First-principles data

We ran r²SCAN on the (11-20) surface of Sc3Ru3Ge2B (space group P-62m) (ending in Ru over 2 Sc) and found that its work function φ is 3.84 eV.

When the (100) surface of Rh3Te4 (rhodium telluride) (space group C2/m, No. 12) (terminated by Rh over Te) is calculated with r²SCAN, the work function φ is 4.63 eV.

We ran r²SCAN on the (211) surface of Er5Mg24 (space group I-43m) (ending in 2 Mg over Er2Mg2) and found that its work function φ is 3.40 eV.

We ran r²SCAN on the (100) surface of Ti2Ga3 (space group P4/m) (ending in half a plane of Ga over Ga and Ti) and found that its work function φ is 4.50 eV.

When intermetallic BaSr15(100) surface (space group P4/mmm, No. 123) (terminated by BaSr7 over 8 Sr) is calculated with r²SCAN, the work function φ is 2.54 eV.

When the (0001) surface of Ca3ScAl8 (space group R3m) (ending in 3 Al over Ca) is calculated with r²SCAN, the work function φ is 4.50 eV.

We ran r²SCAN on intermetallic TiCoPtZn(100) surface (space group F-43m, No. 216) (terminated by TiZn over CoPt) and found that its work function φ is 3.72 eV.

As measured, NiSi (Pnma) has a work function of 4.84 eV (approximate value). We ran r²SCAN on the (001) surface of NiSi (nickel silicide) (space group Pmmn, No. 59) (terminated by Ni over Si) and found that its work function φ is 4.14 eV.

When the (100) surface of La2RuRh3P4 (lanthanum ruthenium rhodium phosphide) (space group P-4m2, No. 115) (terminated by LaRuRhP2 over LaRh2P2) is calculated with r²SCAN, the work function φ is 3.96 eV.

When the (100) surface of Tm2Mo2C3 (thulium molybdenum carbide) (space group C2/m, No. 12) (terminated by C over Tm) is calculated with r²SCAN, the work function φ is 4.89 eV.

We ran r²SCAN on intermetallic PdAuBi2(0001) surface (space group P-3m1, No. 164) (terminated by Au over Bi) and found that its work function φ is 4.46 eV.

We ran r²SCAN on the (10-14) surface of Co2AuGe4 (cobalt gold germanide) (space group R-3m, No. 166) (terminated by half a plane of Au over Ge) and found that its work function φ is 4.70 eV.